First-principles data

Zn4SSe3 (space group P-43m) (at 6 GPa) was studied in r2SCAN meta-GGA, where its cell length a equals 5.458 angstrom, its density equals 5.418 g/cm3, its mean nearest-neighbour distance equals 2.331 angstrom, its shortest center-to-vertex distance in the S coordination polyhedron equals 2.297 angstrom, its distance from S to its farthest first-shell neighbor equals 2.297 angstrom and its volume change equals -7.207 %.

Ti2W (space group I4/mmm) ((001) biaxial strain, ε = -3%) was studied in r2SCAN meta-GGA, where its cell length a equals 3.126 angstrom, its lattice parameter c equals 9.918 angstrom, its density equals 9.578 g/cm3, its mean nearest-neighbour distance equals 2.680 angstrom, its shortest center-to-vertex distance in the Ti coordination polyhedron equals 2.680 angstrom and its distance from Ti to its farthest first-shell neighbor equals 3.443 angstrom.

Within r2SCAN meta-GGA, ordered HgS0.25Se0.25Te0.5 (space group P3m1) is found to have a cell length a of 4.465 angstrom, a lattice parameter c of 14.63 angstrom, a density of 7.684 g/cm3 and a mean nearest-neighbour distance of 2.700 angstrom.

Y2Pt2Cd (space group C2/m) was studied in r2SCAN meta-GGA, where its cell length a equals 7.423 angstrom, its b-axis length equals 8.151 angstrom, its lattice parameter c equals 4.544 angstrom, its density equals 10.40 g/cm3, its mean nearest-neighbour distance equals 2.782 angstrom and its average distance from Y to its 15 nearest neighbors equals 3.339 angstrom.

Within r2SCAN meta-GGA, LuAl2Si2 (space group P-3m1) ((0001) biaxial strain, ε = +1.6%) is found to have a cell length a of 4.230 angstrom, a lattice parameter c of 6.325 angstrom, a density of 4.830 g/cm3, a mean nearest-neighbour distance of 2.594 angstrom, a shortest center-to-vertex distance in the Si coordination polyhedron of 2.511 angstrom and a distance from Si to its farthest first-shell neighbor of 2.514 angstrom.

2H-SnS2 (space group P-3m1) (+0.8% uniaxial strain along [11-20]) was studied in r²SCAN+D3(BJ), where its cell length a equals 3.660 angstrom, its lattice parameter c equals 5.931 angstrom, its density equals 4.390 g/cm3, its mean nearest-neighbour distance equals 2.564 angstrom, its shortest center-to-vertex distance in the S coordination polyhedron equals 2.564 angstrom and its distance from S to its farthest first-shell neighbor equals 2.576 angstrom. When unstrained SnS2 (P-3m1) is measured, the density is 4.6 g/cm³ (specific gravity relative to water). When unstrained SnS2 (berndtite C6, P-3m1) is measured, a = 3.639, c = 5.868 Å.

Within r2SCAN meta-GGA, In2AlN3 (space group P3m1) is found to have a cell length a of 3.381 angstrom, a lattice parameter c of 8.388 angstrom, a density of 5.973 g/cm3, a mean nearest-neighbour distance of 2.017 angstrom, a shortest center-to-vertex distance in the In coordination polyhedron of 2.120 angstrom and a distance from In to its farthest first-shell neighbor of 2.189 angstrom.

ordered Sc0.25Ga0.25Al0.5N (space group P-42m) ((001) biaxial strain, ε = +1.5%) was studied in r2SCAN meta-GGA, where its cell length a equals 4.583 angstrom, its lattice parameter c equals 4.487 angstrom, its density equals 3.960 g/cm3, its mean nearest-neighbour distance equals 1.946 angstrom, its shortest center-to-vertex distance in the Ga coordination polyhedron equals 1.984 angstrom and its distance from Ga to its farthest first-shell neighbor equals 1.984 angstrom.